- Ge2SnCl4F4 (C2/m): rev-vdW-DF2 energy of mixing from Ge2SnF8 and Ge2SnCl8 in the C2/m structure 10.54 meV/atom